Simulation summary

We ran r2SCAN on an O dangling bond (backed by one Si) with added F near the interface of SiO2 on Si(001) (model 2) (in the amorphous SiO₂, 3.8 Å away from interface 2) (remark: one site in one model; its depth differs with its charge; the site was built around H, so may be tight; a lower structure may be missing; the passivant doesn't stay bonded at the defect; the defect moves or rebonds away from this site; not checked against measurements) and found that its passivation energy E_pass vs. molecular F₂ (E_F = E_v + E_g/2 of Si, exothermic if negative) is -2.17 eV and its reaction energy for passivation by HF with release of 1/2 H₂ (E_F at Si mid-gap, negative = exothermic) is 0.65 eV.